SnO2 (P42/mnm) with Cl on 3.12% of the O sites (1.7×10²¹ cm⁻³), periodic array of neutral dopants, at the undoped r2SCAN lattice, site symmetry mm2, no spin-orbit coupling
functional: LAK on r2SCAN geometries
remark: the same calculation in HSE06 missed its lab check; another form is close in energy, and other methods may prefer it
optical effective mass along c (undoped host with as many electrons in rigid bands): 0.397 m_e
optical effective mass perpendicular to c (undoped host with as many electrons in rigid bands): 0.489 m_e

cleavage of the Si–O bond by aqueous H2F3⁻ in the Si(OSiH3)2F-OSiH3 cluster model of SiO2, 3 added explicit waters, c(etchant) = 1 mol/L, along the associative path
functional: r2SCAN-D4/SMD//B3LYP-D4
remark: this method missed its lab check
Gibbs energy barrier at 25 °C (largest rise from the reactants or any minimum reached first): 44.8 kJ/mol
log10 of the Eyring rate per bond in s⁻¹ (25 °C, 1 mol/L of etchant): 4.9